DFT results

At the r2SCAN+rVV10 level, bis(ethylcyclopentadienyl)ruthenium adsorbed on a full inhibitor layer of butylphosphonic acid (bound by BuPO3H2 + OH* → PC4H10O3* + H2O; 3.8 per nm²), less one molecule per cell, on disordered RuO₂ layer on Ru(0001), with 3.8 OH per nm² (a model of ruthenium's native oxide) (1.57 nm² cell) (remark: one patch of a glass that a learned potential made; the reference layer relaxed to a lower form) shows a minimum distance between hydrogen atoms of the molecule and hydrogen atoms of the inhibitors of 2.07 Å, a precursor Ru height above the top non-hydrogen atom of the undisturbed layer of -0.2 Å and a net Bader charge of the adsorbed molecule of 0.23 e.
According to r2SCAN+rVV10, tetrakis(dimethylamido)hafnium adsorbed on a full inhibitor layer of 1-hexene (bound by BuCHCH2 → C6H11* + ½ H2; 4.4 per nm²), less one molecule per cell, on clean Ru(0001) surface (1.57 nm² cell) has a minimum distance between hydrogen atoms of the molecule and hydrogen atoms of the inhibitors of 2.13 Å, a precursor Hf height above the top non-hydrogen atom of the undisturbed layer of -0.4 Å and a net Bader charge of the adsorbed molecule of 0.00 e.